When the reaction O-[C5H13O2Si]* + RuCp2 → O-Ru(C5H5)* + [C5H13O2Si]C5H5 (RuCp2 = bis(cyclopentadienyl)ruthenium) at a full inhibitor layer of trimethoxy(propyl)silane (bound by Si(nPr)(OMe)3 + H* → SiC5H13O2* + CH4O; 2.8 per nm²), less one molecule per cell, on OH-terminated amorphous SiO2 (4.1 OH nm⁻²) (1.45 nm² periodic slab model) is calculated with HSE06-D3(BJ)//r2SCAN+rVV10 (remark: not checked against measurements; one patch of a glass that a learned potential made; the slab has a lower form), the energy of the adsorbed products relative to the separated reactants is 3.19 eV.
We ran RPBE//rev-vdW-DF2 on the surface reaction RuO2_ads → RuO_ads + O_ads on Ru(0001) with 3.9 × 10¹⁴ cm⁻² of preadsorbed O (periodic surface cell of 1.02 square nanometres) (remark: this method puts whole depositions too far uphill; the layer rearranges into a higher form than its reference, and a lower one may exist) and found that its energy of reaction with all species adsorbed separately is 0.02 eV.
When the reaction CH3NH2* → CH3NH* + H* on Ir(111) is calculated with rev-vdW-DF2 (remark: not checked against measurements), the energy of reaction with all species adsorbed separately is 0.29 eV.
When dissociation of adsorbed Pt(CH3)2 into adsorbed Pt(CH2)(CH3) and an adsorbed H atom on Si-terminated PtSi(011) (axes b < a < c) is calculated with rev-vdW-DF2 (remark: this method puts whole depositions too far uphill; a pose with a barely broken bond is lower), the energy of reaction with all species adsorbed separately is 0.02 eV.
We ran RPBE//rev-vdW-DF2 on H atom transfer from adsorbed CH2NH to the Si-terminated NiSi2(111) surface, leaving CH2N* (remark: not checked against measurements) and found that its energy of reaction with all species adsorbed separately is 0.16 eV.
We ran r2SCAN+rVV10//rev-vdW-DF2 on the reaction CoO(iPr-amd)* → CoO* + iPr-amd* on Co(0001) (iPr-amd: N,N'-diisopropylacetamidinate) (remark: this method puts whole depositions too far uphill) and found that its energy of reaction with all species adsorbed separately is 0.65 eV.
When the reaction SiH2(g) + H* → SiH3* (insertion in a surface bond) at a surface Si atom on H-terminated Si(001)-(2×1) under +3.0% in-plane strain (2.51 nm² simulation cell) is calculated with HSE06-D3(BJ)//r2SCAN+rVV10 (remark: not checked against measurements; a structure isn't fully relaxed), the overall reaction energy, from the separated reactants to the product is -3.03 eV.
When the surface reaction MoO2Br2(ads) + B(ads) → MoO2Br(ads) + BBr(ads) on Mo(321) is calculated with rev-vdW-DF2 (remark: this method puts whole depositions too far uphill), the energy of reaction with all species adsorbed separately is 0.39 eV.
When the reaction O-H* + Ru(EtCp)2 → O-Ru(EtCp)* + EtCpH (Ru(EtCp)2 = bis(ethylcyclopentadienyl)ruthenium) at a full inhibitor layer of trimethoxy(propyl)silane (bound by Si(nPr)(OMe)3 + H* → SiC5H13O2* + CH4O; 1.6 per nm²) on OH-terminated amorphous Ta2O5 (4.7 OH nm⁻²) (1.27 nm² periodic slab model) is calculated with rev-vdW-DF2//r2SCAN+rVV10 (remark: not checked against measurements; one patch of a glass that a learned potential made; the separated products may be too high; the slab has a lower form), the ΔE_rxn (separated reactants → separated products) is 1.69 eV.
We ran rev-vdW-DF2//r2SCAN+rVV10 on the reaction H(g) + NH2* → NH* + H2(g) (abstraction by a radical) at a surface Si atom at a step's edge on otherwise H-terminated 4H-SiC(000-1) with bilayer steps (H* on an Si next to the site, 2.62 nm² cell) (remark: not checked against measurements) and found that its ΔE_rxn from the separated reactants to the separated products is 0.05 eV.
When the reaction MoO2Cl* + H2 → MoHO2* + HCl on AlN(0001) surface (3/4 ML NH2 + 1/4 ML NH3 atop Al) bearing N-MoO2Cl* formed from N-H* and MoO2Cl2 with release of HCl (1.00 nm² periodic slab model) is calculated with HSE06-D3(BJ)//r2SCAN+rVV10 (remark: not checked against measurements; the adsorbed by-product has given its proton to another atom; the polar slab has an unscreened field; the precursor's own reaction is doubtful; the reference surface relaxed to a lower form), the energy of the adsorbed products relative to the separated reactants is 1.04 eV and the E_des of the gaseous product is 0.66 eV.
We ran r2SCAN on r2SCAN+rVV10 geometries on the reaction Si-C + H2O → Si-OH + H-C of one molecule with one Si-C bond in a-SiC:H with 42 at.% H (modeled as Si40C44H60) (attack at Si in 4-fold C coordination, breaking a typical 1.9 Å bond to C, which has 2 H and 2 Si nearest neighbors and bond angles of 106°, 108° and 109° with that bond) (remark: the same calculation in r2SCAN+rVV10 missed its lab check on reaction energies; the glass is a bond-switching model) and found that its E(product) − E(empty glass) − E(free molecule) is 1.02 eV.
We ran rev-vdW-DF2//r2SCAN+rVV10 on the reaction Ru(tmm)(CO)3 → Ru(tmm)(CO)2* + CO (Ru(tmm)(CO)3 = tricarbonyl(trimethylenemethane)ruthenium) on amorphous WO3, OH coverage 4.1 nm⁻² (native WOx model) (1.46 nm² periodic slab model) (remark: not checked against measurements; one patch of a glass that a learned potential made) and found that its energy of the adsorbed products relative to the separated reactants is 0.72 eV, its ΔE_rxn (separated reactants → separated products) is 0.80 eV and its E_des of the gaseous product is 0.08 eV.
We ran RPBE//rev-vdW-DF2 on B atom transfer from adsorbed BBB to the Al-terminated RuAl(100) surface, leaving B2* (remark: not checked against measurements) and found that its energy of reaction with all species adsorbed separately is 1.81 eV.
When the etch step (*N)2Si(OH)2 + H2O(g) → (*N)Si(OH)3 + *NH (H2O breaking the Si-N back bond; once the site has reacted with 1 H2O; the site also has a dative bond to *NH2) on β-Si3N4(0001) with 6.0 NH2 and 6.0 NH per nm² (1.50 nm² cell) is calculated with RPBE//r2SCAN+rVV10 (remark: not checked against measurements; other bonds change too), the reaction energy ΔE_r from the isolated reactants to the product is -1.25 eV and the energy of reaction at the most stable site found, referenced to the separated reactants is -1.48 eV.
When H atom transfer from adsorbed CH3C(CH)CH3 to the Si-terminated TaSi2(10-12) surface, leaving CH3C(C)CH3* is calculated with rev-vdW-DF2 (remark: not checked against measurements), the energy of reaction with all species adsorbed separately is -0.05 eV.